According to DFT-r2SCAN, an O atom (bonded to 1 Ga and 2 Zn; 3.66 Å from the defect) at interstitial H (charge +1; as a hydroxyl; nearest metals Zn at 2.6 Å, In at 2.6 Å, In at 2.7 Å, Ga at 3.4 Å and Ga at 3.4 Å) in a-InGaZnO4 obtained at a quenching rate of 270 K ps⁻¹ (remark: such values missed their lab check; a learned potential made the glass) has a ¹⁷O QCC (C_Q) of 5.43 MHz and a η_Q of 0.70.
According to ωB97M-V//r²SCAN+rVV10, SiHCl3 on α-cristobalite SiO2(101) with 4.9 single silanols per nm² (intact molecule, surface coverage 0.61 nm^-2) (remark: the same calculation in r2SCAN+rVV10 missed its lab check) has a ΔE_ads (negative means binding) of -0.46 eV.
According to PBE0-D3(BJ)//ωB97X-D3(BJ), the gas-phase dissociation ZnMe(NHtBu) → Zn(NHtBu) + CH3 (remark: not checked against measurements) has a BDE(0 K) of 3.15 eV.
According to r²SCAN ΔSCF on r²SCAN+rVV10 geometries, a Ru atom (bonded to 9 C, and to Si of the surface) of intact adsorbed RuCp2 on Si(100)-p(2×2) (clean, buckled dimers) (surface coverage 0.85 nm⁻²) (remark: its lab check passed, but had no case like this; partly dissociated, with a bond stretched by over 18%; its calibration, in a metal, may not carry over; less sure for a transition metal in a compound) has a Ru 3d5/2 core-electron binding energy (CEBE) from the adsorbate-free substrate's vacuum level on a scale anchored to one measured line of 285.81 eV.
At the DFT-r2SCAN level, an interstitial O2 molecule in a-InZnO with In:Zn = 1:5 (charge -1, as a superoxide ion, with O bonded to Zn at 2.03 Å, Zn at 2.16 Å, Zn at 2.33 Å, and O bonded to Zn at 2.08 Å, Zn at 2.37 Å) (remark: a learned potential made the glass) shows an O–O bond distance of 1.344 angstrom, a highest harmonic frequency from a partial Hessian of the defect atoms only of 1061 cm⁻¹ and a mean atoms-in-molecules (AIM) charge of that oxygen of -0.46 e.
According to PBEsol on rescaled r²SCAN geometries, a free-standing (112) nanofilm (thickness 1.13 nm) of NbAs (I41md, No. 109) (asymmetric slab of 10 atomic layers, Nb-terminated top surface) (remark: not checked against measurements) has an E − E_bulk per atom at 0 K of 0.396 eV per atom and an effective surface energy γ_eff at 0 K (excess energy per nominal area) of 2.06 J/m^2.
At the DFT-HSE06 level, Ga on Sn's site in rutile SnO2 (P42/mnm) (charge 0, spin 1/2, about C2v symmetry, nucleus: O with 2 Sn at 2.19 Å and 1 Ga at 2.20 Å, with the most spin) shows a ¹⁷O principal hyperfine coupling constant (smallest in magnitude) of 79.6 MHz, a principal component of A(¹⁷O) with the second-largest magnitude of 80.8 MHz, a largest-magnitude principal value of the ¹⁷O hyperfine tensor of -312 MHz and a core-polarisation term of the isotropic ¹⁷O HFCC of 113 MHz.
According to ωB97M-V//ωB97X-D3(BJ), the product complex of the gas-phase silylation Ru(EtCp)(dmpd) + SiH4 → Ru(EtCp)(SiH3) + Hdmpd (singlet; Hdmpd: 2,4-dimethyl-1,3-pentadiene, dmpd: 2,4-dimethylpentadienyl) (remark: not checked against measurements) has an enthalpy relative to the separated reactants at 298 K of -69.9 kJ mol⁻¹.
At the B3LYP-D4/C-PCM level, the aqueous oxidation of the Si-Si bond of SiH2(OH)-Si(SiH3)(GeH3)2 (a cluster model of SiGe) by peracetic acid (microsolvated by 3 additional H2O, c(etchant) = 1 mol/L, oxidation in multiple steps) (remark: this method missed its lab check) shows a free energy difference at 25 °C between the two points that fix the ωB97M-V barrier (upper minus lower) of 72.9 kJ mol⁻¹.
At the r²SCAN+rVV10 level, an unsupported 6-cation-layer ZrO2 (100) slab cleaved from the monoclinic P21/c phase (1 added O (peroxo) per side per 28 Å² cell) (remark: not checked against measurements) shows a layer-averaged cation Bader charge (cation layer 1 from the surface, mean of top and bottom) of 2.59 e, a layer-averaged cation Bader charge (cation layer 2 from the surface, mean of top and bottom) of 2.66 e and a layer-averaged cation Bader charge (cation layer 3 from the surface, mean of top and bottom) of 2.67 e.
At the DFT-PBEsol level, polar orthorhombic HfO2 (space group Pca2_1) with 6.25% of the cations replaced by Mg and 12.5% by Ta (zero stress, single Hf26Ta4Mg2O64 SQS, single domain, axis 1 ∥ long axis, axis 3 ∥ P (fluorite reference)) (remark: not checked against measurements) shows a C11 of 355 GPa, a C22 of 381 GPa, a C33 of 375 GPa, a C23 of 123 GPa, a C13 of 102 GPa and a C12 of 137 GPa.
At the HSE06-D3(BJ)//r²SCAN+rVV10 level, the reaction In (adatom) + Al (top layer) → In (top layer) + Al (adatom) (an adatom's exchange into the top layer) on clean AlN(11-20) (1.07 nm² cell) (remark: not checked against measurements) shows a reaction energy, E(products) − E(reactants) of 3.25 eV and a reaction energy to the product at the most stable site found of 2.84 eV.
According to PBE0-D3(BJ)//ωB97X-D3(BJ), gaseous CFCl (name: chlorofluoromethylene) (remark: this method's mean absolute error is over its lab check's limit) has an AEA of 1.15 eV.
According to DFT-PBEsol, polar Pca2₁ ZrO2 containing In on 6.25% of cation sites together with compensating O-site vacancies on 1.56% of O sites ((001)-oriented film, ε = 0% (biaxial), one Zr30In2O63 special quasirandom structure, monodomain, x1 along the long cell axis, x3 along P referenced to fluorite) (remark: not checked against measurements) has a d33,f (clamped film, out-of-plane) of -3.54 pm/V.
At the r²SCAN+rVV10 level, the band of the bend of CH bonded to C and Si (the lower in wavenumber of 2 such; one mode per cell) at the reacting site after the step C2H2(g) → C2H2* (at the two atoms of one dimer (bare Si and bare Si)) on otherwise H-covered 3C-SiC(001)-2×1 (1.5 nm² cell) (remark: not checked against measurements; the product may have lower forms) shows an infrared intensity per cell for polarization perpendicular to the surface of 0.0 km/mol.
At the DFT-HSE06 level, B substituting for Ga next to F substituting for N (B_Ga–F_N) in wurtzite GaN (lowest-energy structure taken separately for each charge) (remark: not checked against measurements) shows a hydrostatic strain-induced shift in formation energy for charge state q = 0 at ΔV/V = -1.5% of -140 meV, a hydrostatic strain-induced shift in formation energy for charge state q = 0 at ΔV/V = +1.5% of 125 meV, a formation energy at -2% (001) biaxial strain relative to the unstrained crystal, q = 0 of -998 meV, an E_form(ε = -1%) − E_form(ε = 0), uniaxial σ ∥ [100], q = 0, lowest-energy orientation of -161 meV and an E_form(ε = +1%) − E_form(ε = 0), uniaxial σ ∥ [100], q = 0, lowest-energy orientation of 150 meV.